Calculated properties

Calculations on LiLuZn2Te4 (R3m) with DFT-HSE06 yield an electron Fermi-surface complexity factor calculated with the HSE06 hybrid functional of 5.9, an effective mass m* of electrons along the axis of smallest mass from the HSE06 hybrid functional of 0.34 m0, a HSE06 electron effective mass along the heaviest direction of 2.63 m0, a smallest HSE06-calculated vertical energy difference between the electron band and the next band near the CB edge of 1.63 eV, an assured Fermi surface complexity factor for electrons from HSE06 of 5.9 and an assured HSE06 electron DOS effective mass of 1.56 m0.

Calculations on AgTaI6 (R-3) with r²SCAN+rVV10 yield a V/N of 35 Å^3/atom.